DFT results

We ran GGA-PBE on the (110) surface of GaInSe2 in P4/mmm (11.5 Å film) and found that its surface energy γ is 0.16 J/m². We ran MEAM (force field) on the (100) surface of Co3V in I4/mmm (6.9 Å film) and found that its surface energy γ is 2.36 J/m².